{"formula": "GeSe8SiSn2", "sg": "#44", "xc": "GGA-PBEsol", "D_calc [g/cm^3]": 5.415, "nearest-neighbor distance averaged over all atoms [Å]": 2.515, "lattice parameter a [Å]": 8.768, "cell parameter along the b axis [Å]": 8.830, "lattice parameter c [Å]": 7.684, "mean first-shell distance at the Se site [Å]": 2.592}